First-principles data

A 2D sheet of HfZrSn4S12 was studied in HSEsol (remark: doubtful: it includes the strain energy of another functional's geometry), where its E_mix (reference: HfSn2S6 and ZrSn2S6 sheets of the same type) equals 0.035 meV/atom. Zn_Li⁰ in tetragonal Li2ZnOSe (P4/mmm) (40 atoms/cell) was studied in DFT (PBE), where its mean outward displacement of first-shell atoms from the defect site equals -0.018 angstrom and its maximum atomic displacement in the host lattice equals 0.119 angstrom. A (0001) slab of hexagonal Pt2Si3 (P63/mmc) (6.0 Å slab) was studied in DFT (PBE) (remark: doubtful: it includes the strain energy of another functional's geometry), where its surface formation energy equals 1.17 J m⁻². Within rSCAN, the (11-20) surface of GaInAsBi (R3m) (8.9 Å film) (remark: doubtful: it includes the strain energy of another functional's geometry) is found to have a surface formation energy of 0.43 J m⁻². Mn_Co (6-fold site) in cubic Co3S4 (Fd-3m) (with 16.7% manganese) was studied in r2SCAN meta-GGA, where its spin polarization around the Fermi energy equals -28.41 % and its maximum site-projected spin moment equals 3.327 Bohr magnetons. When undoped Si3N4 (amorphous) is measured, the band gap is 5.0 eV (stoichiometric). In substituting for Si in β-Si3N4 (P63/m) (1 in 12) was studied in DFT-LDA (remark: doubtful: the moment doesn't fit the electron count, so bands are partly filled on this k-mesh), where its calculated maximum bandgap in the neighbourhood of the Fermi energy equals 3.914 eV and its calculated gap between the highest occupied and lowest unoccupied levels equals 0.000 eV. Within PET-OMat-S (machine-learned potential), a (10-10) slab of hexagonal Hf2S (P63/mmc) (8.8 Å slab) is found to have a surface formation energy of 1.86 J m⁻². N_O (next to 2 Ir and 1 Ti) in orthorhombic TiIr2NbO8 (Cmmm) (1 in every 16 substituted) was studied in r2SCAN meta-GGA, where its substitution energy E_sub equals 2.67 eV. tetragonal YInN2 (P4/mmm) was studied in PET-OMat-S (machine-learned potential), where its V/N equals 14.0 Å³ per atom. Within HSE06@PBE, a (0 1 0) slab of monoclinic ordered GeS0.4Te0.6 (Cm) (6.0 Å slab) is found to have a calculated band gap of 0.90 eV. Within PET-MAD-S 1.6 (machine-learned potential), cubic Cd2HF3 (Pn-3m) is found to have a V/N of 12.7 Å³ per atom. Within PW91, monoclinic Na2TiO3 (C2/c) is found to have a calculated band gap of 3.36 eV.